Simulation summary

Compound; Symmetry; observed; Theory; Remark; Result
Sn2Pb3Si3; No. 156; -; MACE-MPA-0 (machine-learned potential); -; elastic constant C44 12.45 GPa
HfSiC2; P63mc; -; MACE-MPA-0 (machine-learned potential); doubtful: it relaxed to a cell whose proportions differ from the given one's by over 8%; elastic constant C44 45.46 GPa
LaAu3Al7; No. 167; -; MACE-MPA-0 (machine-learned potential); -; "elastic constant C44 60.76 GPa; Poisson's ratio (Hill average) 0.290; longitudinal speed of sound in a polycrystal 4.938 km/s; transverse speed of sound in a polycrystal 2.686 km/s; elastic Debye temperature 335.6 K"
4H-germanium; -; "Ge (Fd-3m): Poisson's ratio = 0.278 (close to -s12/s11, cube-axis value), transverse speed of sound = 3.18 km/s (298 K, quasi-isotropic); Ge (cubic, Fd-3m): longitudinal speed of sound = 5.295 km/s (0 K); Ge (diamond, Fd-3m): Vickers hardness = 780 kgf/mm²; Ge (phase not stated): Debye temperature = 373 K (calorimetric, crystalline)"; GFN1-xTB (tight binding); -; "elastic constant C44 27.63 GPa; Poisson's ratio (Hill average) 0.306; Vickers hardness (empirical estimate) 4.684 GPa; longitudinal speed of sound in a polycrystal 4.739 km/s; transverse speed of sound in a polycrystal 2.504 km/s; elastic Debye temperature 287.4 K"